Simulation summary

HSE06 on r2SCAN geometries gives an O atom (bonded to 2 In and 2 Zn at 1.97 to 2.16 Å) in amorphous In-Ga-Zn oxide (In:Ga:Zn = 5:1:3) (defect-free, quenched sample 5) (remark: such values missed their lab check; a learned potential made the glass) a ¹⁷O quadrupolar coupling constant C_Q of -1.78 MHz.
DD-PBE0 on HSE06 geometries predicts that the vacancy-Hf pair (V$_\text{La}$–Hf$_\text{La}$) in A-type La$_{2}$O$_{3}$ (charge -1, spin 1/2, about C1 symmetry, nucleus: Hf with 6 O at 2.07 to 2.15 Å, part of the defect, 3.37 Å from the atom with the most spin) (remark: this charge is never the stable one; not fully relaxed) has a spin-up minus spin-down electron count in the atom's Voronoi cell of -0.006 electrons.